A (100) slab of triclinic calcium chromium nitride Ca$_{2}$CrN$_{3}$ (P$\bar{1}$) (film 4.7 angstroms in thickness) was studied in r2SCAN, where its ionization energy equals 2.72 eV.